Calculated properties

SrPtGe2 [Cmcm]; r²SCAN; shear modulus 23 GPa; Young's modulus 62 GPa
Pt2AgGa [P4/mmm]; r²SCAN; volume 15 Å³ per atom
Mn3Pt12Ga [P4/mmm]; r²SCAN; density 17.89 g/cm³; energy above competing phases 7 meV/atom; cohesive energy 5.54 eV/atom; states at Fermi level 0.72 per eV per atom
ordered In1.5Al0.5Cl3 [Cmc2_1], (310) slab; r2SCAN+rVV10; surface energy 0.1 J/m²
Ca2Sn3O8 [C2/m]; an optimally tuned hybrid (PBE-based); tuned share of exact exchange at short range 26.5 %; spread of the Wannier function that it's tuned on 0.97 Å²
Y2ScN3 [C2/m], temperature: 300; r²SCAN; lattice thermal conductivity in its best direction at 300 K by the Boltzmann equation in r2SCAN 9.20 W/(m K); mean lattice thermal conductivity with one isotope of each element at 300 K by the Boltzmann equation in r2SCAN 9.04 W/(m K); share of the heat-carrying phonons' scattering that is by four-phonon collisions at 300 K by the Boltzmann equation in r2SCAN 8.2 %; free path beyond which half of the heat is carried at 300 K by the Boltzmann equation in r2SCAN 47.6 nm; lattice thermal conductivity along a at 300 K by the Boltzmann equation in r2SCAN 8.99 W/(m K); lattice thermal conductivity along b at 300 K by the Boltzmann equation in r2SCAN 9.10 W/(m K)
SnSi2Te6 [C2/c]; r2SCAN's bands fitted to HSE06's (with spin-orbit coupling); band gap of the bands used, in HSE06 with spin-orbit coupling 0.99 eV
Ca2Cd3Se4S [I-4m2]; Boltzmann equation in r2SCAN; ratio of the best direction's lattice thermal conductivity to the worst's at 300 K by the Boltzmann equation in r2SCAN 2.51; lattice thermal conductivity in its worst direction at 300 K by the Boltzmann equation in r2SCAN 1.42 W/(m K); mean width of the phonons, as a share of their frequency, in r2SCAN at 300 K 2.2 %; mean lattice thermal conductivity at 300 K by the Boltzmann equation in r2SCAN 2.86 W/(m K)
CrAl3 [I4/mmm]; r²SCAN; magnetic moment 0.0 μB per atom
half-Heusler TiPtGe [F-43m]; evGW0 from r2SCAN; least direct gap by evGW0 2.15 eV
MoIn4 [Im-3m]; r2SCAN+rVV10; shear modulus 55 GPa; Young's modulus 134 GPa
magnesium orthogermanate (Mg2GeO4) [P4_122], spin-restricted; r²SCAN; bulk modulus 168 GPa; vs measured: Mg2GeO4 (phase not stated): bulk modulus = 179 GPa
Pd3Ge4 [R-3m]; PBEsol; shear modulus 30 GPa; Young's modulus 82 GPa
LiSrVF6 [P-31c]; r2SCAN with the gap of HSE06, with independent particles; film's extinction coefficient k at 365 nm 0.00; film's refractive index n at 365 nm 1.46
InNb3O9 [Cc]; r²SCAN; formation energy -2.7 eV per atom
chalcopyrite magnesium germanium phosphide; derived from AMSET without the carriers' screening of phonons (r2SCAN's bands fitted to HSE06's, with spin-orbit coupling), and from the phonons' Boltzmann equation (r2SCAN+rVV10); peak figure of merit with holes at 900 K for the lattice scaled from 300 K 0.269
CdBi2 [P-3m1]; r2SCAN+rVV10; magnetic moment 0.0 μB per atom
ZnAl4As4Se [R3m]; r2SCAN+rVV10; magnetic moment 0.0 μB per atom
Cd3Ti2O7 [Cmc2_1], (001) slab; r²SCAN (remark: may be polar); surface energy 1.2 J/m²
ZrV2O4 [Cmmm]; r2SCAN+U; volume 12 Å³ per atom
PdRhO2 delafossite; r²SCAN (remark: without scattering by electrons; metallic, and in good metals electrons carry most of the heat; the lattice part leaves out scattering by electrons, so may be too high); electronic thermal conductivity by Wiedemann Franz at 300 K 54.00 W/(m K); lattice thermal conductivity along a at 300 K by the Boltzmann equation in r2SCAN 80.36 W/(m K); lattice thermal conductivity along b at 300 K by the Boltzmann equation in r2SCAN 80.36 W/(m K); lattice thermal conductivity along c at 300 K by the Boltzmann equation in r2SCAN 80.98 W/(m K); mean lattice thermal conductivity with one isotope of each element at 300 K by the Boltzmann equation in r2SCAN 85.55 W/(m K); lattice thermal conductivity in its best direction at 300 K by the Boltzmann equation in r2SCAN 80.98 W/(m K)
Pb2Pr4Cl3 [P-3m1]; rev-vdW-DF2 (remark: 4f moments left out); magnetic moment 0.0 μB per atom
strontianite (SrCO3) [Pnma]; HSE06; calculated band gap 6.5 eV
Hf3AlO [Cmcm], (010) slab; r²SCAN; work function 3.5 eV